[LAK on r2SCAN geometries] low-density non-crystalline InGaZnO4 (mass density 5.53 g/cm³), O atom (bonded to 2 In and 1 Ga; 3.28 Å from the defect) at interstitial H (charge -1; as a hydroxyl; nearest metals In at 2.5 Å, Ga at 2.6 Å, In at 2.8 Å, In at 2.8 Å and Zn at 2.9 Å) (remark: such values missed their lab check; a learned potential made the glass; it may ionize in a larger cell; metals trap two of the electrons, and in HSE06 such forms are almost never as stable as charge +1): ¹⁷O quadrupole coupling C_Q (eQV_zz/h) = 5.25 MHz